Calculated properties

An H atom (no metal; nearest O at 2.42 and 2.93 Å; H at 0.748 Å) at an O vacancy with two H 2.4 and 2.7 Å away (charge +1; as H2; the missing O was bonded to 1 In, 1 Ga and 1 Zn; the metals nearest to the vacant site are Ga at 2.0 Å, Zn at 2.0 Å, In at 2.9 Å, Ga at 3.1 Å and Ga at 3.2 Å) in amorphous phase of In-Ga-Zn-O with 1:2:1 cation stoichiometry was studied in LAK on r²SCAN geometries (remark: a learned potential made the glass; this form is never the stable one in HSE06), where its net s spin on the atom (in its PAW sphere) equals 0.001 electrons.

An O atom (neighbours Ga at 1.83 Å (which has 4 O), Zn at 1.89 Å (4 O), In at 2.08 Å (3 O); 3.51 Å from the defect) at an O vacancy holding one H (charge 0; as H on metal; the missing O was bonded to 4 Zn; nearest metals Zn at 1.8 Å, Zn at 2.2 Å, Zn at 2.8 Å, Zn at 2.9 Å and In at 3.4 Å) in amorphous phase of In-Ga-Zn-O with 1:3:6 cation stoichiometry was studied in DFT-r2SCAN (remark: a learned potential made the glass; it may ionize in a larger cell; this form is never the stable one in HSE06), where its net s spin on the atom (in its PAW sphere) equals 0.011 electrons and its net p spin on the atom (in its PAW sphere) equals 0.057 electrons.

An In atom (neighbours O at 2.11, 2.18, 2.20, 2.21, 2.33 and 2.49 Å; nearest metal Ga at 3.11 Å; 4.25 Å from the defect) at an O vacancy holding one H (charge 0; as H on metal; the missing O was bonded to 2 In and 1 Ga; nearest metals Ga at 1.9 Å, In at 2.3 Å, Zn at 2.7 Å, In at 2.7 Å and In at 3.6 Å) in amorphous InGaZnO4 (cooled at 270 K/ps) was studied in LAK on r²SCAN geometries (remark: a learned potential made the glass; it may ionize in a larger cell; this form is never the stable one in HSE06), where its net s spin on the atom (in its PAW sphere) equals 0.007 electrons, its net p spin on the atom (in its PAW sphere) equals 0.002 electrons and its net d spin on the atom (in its PAW sphere) equals 0.000 electrons.

Within HSE06 on r²SCAN geometries, an O atom (neighbours Ga at 1.84 Å (which has 3 O), In at 2.17 Å (6 O), In at 2.19 Å (6 O), Zn at 2.49 Å (5 O); 2.72 Å from the defect) at an O vacancy holding one H (charge 0; as H on metal; the missing O was bonded to 1 In, 1 Ga and 2 Zn; nearest metals Zn at 1.8 Å, Ga at 1.9 Å, Zn at 2.1 Å, In at 2.6 Å and Zn at 3.3 Å) in amorphous In-Ga-Zn oxide (In:Ga:Zn = 4:2:3) (remark: a learned potential made the glass; it may ionize in a larger cell; this form is never the stable one in HSE06) is found to have a net s spin on the atom (in its PAW sphere) of 0.009 electrons and a net p spin on the atom (in its PAW sphere) of 0.036 electrons.

Within LAK on r²SCAN geometries, a Ga atom (neighbours O at 1.82, 1.84, 1.84 and 1.84 Å; nearest metal In at 2.97 Å; 4.52 Å from the defect) at an O vacancy (charge +1; the missing O was bonded to 2 Ga and 1 Zn; nearest metals Ga at 1.7 Å, Zn at 1.7 Å, Ga at 2.9 Å, Ga at 3.1 Å and Ga at 3.3 Å) in amorphous phase of In-Ga-Zn-O with 1:4:1 cation stoichiometry (remark: a learned potential made the glass; this form is never the stable one in HSE06) is found to have a net s spin on the atom (in its PAW sphere) of 0.003 electrons, a net p spin on the atom (in its PAW sphere) of 0.003 electrons and a net d spin on the atom (in its PAW sphere) of 0.001 electrons.

Within HSE06 on r²SCAN geometries, a Ga atom (neighbours O at 1.91, 1.93, 1.94 and 2.08 Å; H at 1.68 Å; nearest metal In at 2.96 Å; 1.58 Å from the defect) at an O vacancy holding one H (charge 0; as H on metal; the missing O was bonded to 2 In and 1 Ga; nearest metals Ga at 1.6 Å, In at 1.7 Å, Ga at 3.3 Å, In at 3.4 Å and Zn at 3.5 Å) in amorphous phase of In-Ga-Zn-O with 2:1:2 cation stoichiometry (remark: a learned potential made the glass; it may ionize in a larger cell; this form is never the stable one in HSE06) is found to have a net s spin on the atom (in its PAW sphere) of -0.005 electrons, a net p spin on the atom (in its PAW sphere) of 0.002 electrons and a net d spin on the atom (in its PAW sphere) of 0.011 electrons.

Within LAK on r²SCAN geometries, a Ga atom (neighbours O at 1.87, 1.94, 1.98 and 2.08 Å; H at 1.65 Å; nearest metal Ga at 2.98 Å; 1.65 Å from the defect) at an O vacancy holding one H (charge 0; as H on metal; the missing O was bonded to 3 Ga; nearest metals Ga at 1.8 Å, Ga at 1.9 Å, Ga at 2.5 Å, Ga at 3.0 Å and Zn at 3.0 Å) in amorphous Ga-Zn mixed oxide with a molar Ga-to-Zn ratio of 5:1 (remark: a learned potential made the glass; this form is never the stable one in HSE06) is found to have a net s spin on the atom (in its PAW sphere) of 0.023 electrons, a net p spin on the atom (in its PAW sphere) of 0.022 electrons and a net d spin on the atom (in its PAW sphere) of 0.005 electrons.

A Ga atom (neighbours O at 1.86, 1.88, 1.89, 1.94 and 2.14 Å; nearest metal Zn at 2.94 Å; 4.63 Å from the defect) at an O vacancy holding one H (charge 0; as H on metal; the missing O was bonded to 3 Ga; nearest metals Ga at 1.7 Å, Ga at 1.9 Å, Ga at 2.3 Å, Zn at 3.4 Å and Zn at 3.7 Å) in amorphous Ga-Zn mixed oxide with a molar Ga-to-Zn ratio of 1:2 was studied in HSE06 on r²SCAN geometries (remark: a learned potential made the glass; it may ionize in a larger cell; this form is never the stable one in HSE06), where its net s spin on the atom (in its PAW sphere) equals 0.007 electrons, its net p spin on the atom (in its PAW sphere) equals 0.006 electrons and its net d spin on the atom (in its PAW sphere) equals 0.001 electrons.

An H atom (neighbours Ga at 1.61 Å (which has 5 O); nearest O at 2.61 and 2.73 Å) at an O vacancy holding one H (charge 0; as H on metal; the missing O was bonded to 3 Ga; nearest metals Ga at 2.1 Å, Ga at 2.3 Å, Ga at 2.5 Å, Ga at 3.2 Å and In at 3.4 Å) in amorphous In-Ga mixed oxide with a molar In-to-Ga ratio of 1:5 was studied in DFT-r2SCAN (remark: a learned potential made the glass; this form is never the stable one in HSE06), where its net s spin on the atom (in its PAW sphere) equals 0.001 electrons.

Within HSE06 on r²SCAN geometries, an H atom (neighbours Ga at 1.52 Å (which has 4 O); nearest O at 2.35 and 2.52 Å) at an O vacancy with one H 2.5 Å away (charge 0; as H on metal; the missing O was bonded to 3 Ga; the metals nearest to the vacant site are Ga at 1.8 Å, Ga at 1.8 Å, Ga at 2.5 Å, Ga at 3.1 Å and Ga at 3.4 Å) in glassy Ga2O3 (remark: a learned potential made the glass; this form is never the stable one in HSE06) is found to have a net s spin on the atom (in its PAW sphere) of 0.007 electrons.

An O atom (neighbours Ga at 1.86 Å (which has 3 O), Ga at 1.88 Å (4 O), Zn at 1.96 Å (4 O); 2.74 Å from the defect) at an O vacancy with one H 3.6 Å away (charge 0; as H on metal; the missing O was bonded to 1 Ga and 3 Zn; the metals nearest to the vacant site are Zn at 1.4 Å, Ga at 1.8 Å, Ga at 3.2 Å, Zn at 3.4 Å and Ga at 3.6 Å) in amorphous In-Ga-Zn oxide (In:Ga:Zn = 1:3:2) was studied in LAK on r²SCAN geometries (remark: a learned potential made the glass; this form is never the stable one in HSE06), where its net s spin on the atom (in its PAW sphere) equals 0.006 electrons and its net p spin on the atom (in its PAW sphere) equals 0.057 electrons.

Within DFT-r2SCAN, an In atom (neighbours O at 2.11, 2.13, 2.14, 2.18 and 2.23 Å; nearest metal Ga at 2.95 Å; 4.95 Å from the defect) at an O vacancy with one H 2.3 Å away (charge 0; as H on metal; the missing O was bonded to 2 Ga and 1 Zn; the metals nearest to the vacant site are Ga at 1.6 Å, Zn at 2.6 Å, Ga at 2.9 Å, Zn at 3.4 Å and Ga at 3.4 Å) in amorphous In-Ga-Zn oxide (In:Ga:Zn = 2:3:1) (remark: a learned potential made the glass; this form is never the stable one in HSE06) is found to have a net s spin on the atom (in its PAW sphere) of 0.009 electrons, a net p spin on the atom (in its PAW sphere) of 0.004 electrons and a net d spin on the atom (in its PAW sphere) of 0.001 electrons.

Within LAK on r²SCAN geometries, a Ga atom (neighbours O at 1.83, 1.85, 1.85 and 1.92 Å; nearest metal Zn at 2.71 Å; 7.12 Å from the defect) at an O vacancy holding one H (charge 0; as H on metal; the missing O was bonded to 2 Ga and 1 Zn; nearest metals Ga at 1.9 Å, Ga at 2.0 Å, Zn at 3.4 Å, Ga at 3.7 Å and Ga at 3.7 Å) in amorphous Ga-Zn mixed oxide with a molar Ga-to-Zn ratio of 1:1 (remark: a learned potential made the glass; this form is never the stable one in HSE06) is found to have a net s spin on the atom (in its PAW sphere) of 0.001 electrons, a net p spin on the atom (in its PAW sphere) of 0.002 electrons and a net d spin on the atom (in its PAW sphere) of 0.001 electrons.

Within LAK on r²SCAN geometries, an O atom (neighbours Ga at 1.83 Å (which has 3 O), Zn at 1.95 Å (4 O), Zn at 1.99 Å (4 O); 2.48 Å from the defect) at an O vacancy holding one H (charge 0; as H on metal; the missing O was bonded to 1 Ga and 2 Zn; nearest metals Zn at 1.8 Å, Zn at 2.1 Å, Zn at 2.7 Å, Ga at 2.7 Å and Zn at 2.8 Å) in amorphous Ga-Zn mixed oxide with a molar Ga-to-Zn ratio of 1:5 (remark: a learned potential made the glass; this form is never the stable one in HSE06) is found to have a net s spin on the atom (in its PAW sphere) of 0.010 electrons and a net p spin on the atom (in its PAW sphere) of 0.120 electrons.